Calculated properties

r²SCAN predicts that the 60 In atoms in amorphous In-Ga-Zn oxide (In:Ga:Zn = 10:1:1) (defect-free, quenched sample 6) (remark: such values missed their lab check, which had only other elements; a learned potential made the glass) has a mean absolute ¹¹⁵In NQCC (C_Q) over all In nuclei of 211 MHz, an average absolute nuclear quadrupole coupling constant (C_Q) of ¹¹⁵In for the 25 sites with 5-fold oxygen coordination of 214 MHz and an average absolute nuclear quadrupole coupling constant (C_Q) of ¹¹⁵In for the 32 sites with 6-fold oxygen coordination of 206 MHz.